Computed values

At the rVV10 level, FeCo4Pd (P6/mmm) shows a lowest optical phonon at the zone centre (negative if imaginary) of 71.09 cm⁻¹. According to PET-OMat-S (machine-learned potential), Hf2VGe2 (P4/mbm, No. 127) has a lowest optical phonon at the zone centre (negative if imaginary) of 61.58 cm⁻¹. According to SevenNet-l3i5 (machine-learned potential), PbBeSTe (I-4m2, No. 119) has a lowest optical phonon at the zone centre (negative if imaginary) of -334.0 cm⁻¹. According to MACE-MPA-0 (machine-learned potential), CuBiO2 (P6_3/mmc, No. 194) has a lowest optical phonon at the zone centre (negative if imaginary) of 24.68 cm⁻¹. At the MACE-MPA-0 (machine-learned potential) level, Mn2CuIn3 (P4/mmm, No. 123) shows a lowest optical phonon at the zone centre (negative if imaginary) of 52.57 cm⁻¹. At the PET-OMat-S (machine-learned potential) level, Fe3Co4Si (I4/mmm, No. 139) shows a lowest optical phonon at the zone centre (negative if imaginary) of 170.6 cm⁻¹. At the DFT-LDA level, Y3Mg4Al2 (C2/m, No. 12) shows a lowest optical phonon at the zone centre (negative if imaginary) of 69.05 cm⁻¹. At the r²SCAN level, AsSeF (P63mc) shows a lowest optical phonon at the zone centre (negative if imaginary) of -42.46 cm⁻¹. At the r²SCAN level, FeMn2TiO6 (R3) shows a lowest optical phonon at the zone centre (negative if imaginary) of -1024 cm⁻¹. According to GGA-PBEsol, Mn2Co3PtNi2 (Pmm2) has a lowest optical phonon at the zone centre (negative if imaginary) of 133.3 cm⁻¹. According to PET-OMat-S (machine-learned potential), Ir2Co8CuNi (C2, No. 5) has a lowest optical phonon at the zone centre (negative if imaginary) of 103.5 cm⁻¹. According to GGA-PBEsol, Be2Zn2STe3 (R3m) has a lowest optical phonon at the zone centre (negative if imaginary) of 41.49 cm⁻¹. According to PET-OMat-S (machine-learned potential), CuCo2Al3 (I4/mmm, No. 139) has a lowest optical phonon at the zone centre (negative if imaginary) of 133.7 cm⁻¹. At the r²SCAN level, Sr2Pd2Ag (P4/mbm, No. 127) shows a lowest optical phonon at the zone centre (negative if imaginary) of 25.09 cm⁻¹. According to GGA-PBEsol, CaBeNH (P3m1, No. 156) has a lowest optical phonon at the zone centre (negative if imaginary) of 303.1 cm⁻¹, a mean electronic relative permittivity of 6.014, a long-wavelength refractive index (mean over directions) of 2.452 and a birefringence (extraordinary less ordinary index) of 0.195. According to vdW-DF3-opt2, C2H3P (Cmc21) (at 1.5 GPa) has a lowest optical phonon at the zone centre (negative if imaginary) of 93.79 cm⁻¹.